Computed values

According to r2SCAN meta-GGA, Hf3TaSn2B6 (P3m1) has a total magnetic moment per atom of 0.0 Bohr magnetons per atom.

According to r2SCAN+rVV10, Nb3Se8Br4 (P2/m) has a total magnetic moment per atom of 0.0 Bohr magnetons per atom.

At the r2SCAN+rVV10 level, IrBiSb (P21/c) shows a total magnetic moment per atom of 0.0 Bohr magnetons per atom.

At the r2SCAN meta-GGA level, Sc4Nb4F27 (P-1) shows a total magnetic moment per atom of 0.0 Bohr magnetons per atom.

At the r2SCAN meta-GGA level, Na11Zr24N36 (Pmmm) shows a total magnetic moment per atom of 0.0 Bohr magnetons per atom.

At the r2SCAN+rVV10 level, InSiSe3 (R-3) shows a total magnetic moment per atom of 0.0 Bohr magnetons per atom.

According to r2SCAN meta-GGA, Pr3ErO6 (R-3) (remark: 4f moments left out) has a total magnetic moment per atom of 0.0 Bohr magnetons per atom.

At the r2SCAN meta-GGA level, RbLa4As2Te3 (R-3m) shows a total magnetic moment per atom of 0.0 Bohr magnetons per atom.

At the r2SCAN meta-GGA level, Ti8MoC6Sb2 (Cm) (remark: the magnetic order is undecided) shows a total magnetic moment per atom of 0.0 Bohr magnetons per atom.

According to r2SCAN meta-GGA, ScTi8N11 (C2/m) has a total magnetic moment per atom of 0.0 Bohr magnetons per atom.

At the r2SCAN meta-GGA level, Cu2Al (Cmcm) shows a total magnetic moment per atom of 0.0 Bohr magnetons per atom.

According to r2SCAN meta-GGA, TiFeSi2 (Pbam) has a total magnetic moment per atom of 0.0 Bohr magnetons per atom.

At the r2SCAN meta-GGA level, ordered Hf0.5Zr0.5O2 (Pban) shows a total magnetic moment per atom of 0.0 Bohr magnetons per atom.

According to r2SCAN meta-GGA, NaCdInI2Br2 (Pnma) has a total magnetic moment per atom of 0.0 Bohr magnetons per atom.

According to r2SCAN meta-GGA, TiSi5N8 (Pm) has a total magnetic moment per atom of 0.0 Bohr magnetons per atom.

At the r2SCAN+rVV10 level, Zn2InGaAs2Te2 (Pm) shows a total magnetic moment per atom of 0.0 Bohr magnetons per atom.

According to r2SCAN+rVV10, Zr2Bi (I4/mmm) has a total magnetic moment per atom of 0.0 Bohr magnetons per atom.

According to r2SCAN+rVV10, BiSc4Te3 (I4/mmm) has a total magnetic moment per atom of 0.0 Bohr magnetons per atom.

According to r2SCAN meta-GGA, LiGdGe28Te6Se24 (Pm) (remark: the magnetic order is undecided) has a total magnetic moment per atom of 0.1 Bohr magnetons per atom.

At the r2SCAN meta-GGA level, La3O4 (R-3m) shows a total magnetic moment per atom of 0.0 Bohr magnetons per atom.

At the rev-vdW-DF2 level, FrRbS (P-62m) shows a total magnetic moment per atom of 0.0 Bohr magnetons per atom.

According to r2SCAN+rVV10, LiTlI4 (I-4) has a total magnetic moment per atom of 0.0 Bohr magnetons per atom.

According to r2SCAN meta-GGA, LaPd3Si (P4/nmm) has a total magnetic moment per atom of 0.0 Bohr magnetons per atom.

At the r2SCAN meta-GGA level, CsSc2ThAsTe3 (R3m) shows a total magnetic moment per atom of 0.0 Bohr magnetons per atom.

According to r2SCAN meta-GGA, WCrAs4 (C2/m) has a total magnetic moment per atom of 0.0 Bohr magnetons per atom.

At the r2SCAN meta-GGA level, AgNi2O4 (P2/m) (remark: the magnetic order is undecided) shows a total magnetic moment per atom of 0.1 Bohr magnetons per atom.

At the r2SCAN+rVV10 level, Ca3Al2As2Se2 (R-3m) shows a total magnetic moment per atom of 0.0 Bohr magnetons per atom.

At the r2SCAN meta-GGA level, MgBe2F6 (C2/c) shows a total magnetic moment per atom of 0.0 Bohr magnetons per atom.

At the r2SCAN meta-GGA level, Sc11Tl2B20 (P-6m2) shows a total magnetic moment per atom of 0.0 Bohr magnetons per atom.

According to r2SCAN+D4, LiSbS2 (Pnma) has a total magnetic moment per atom of 0.0 Bohr magnetons per atom.

According to r2SCAN+rVV10, Na2Zn2Al7P9 (R3m) has a total magnetic moment per atom of 0.0 Bohr magnetons per atom.

At the r2SCAN+rVV10 level, RbZr2OTe2 (Amm2) shows a total magnetic moment per atom of 0.0 Bohr magnetons per atom.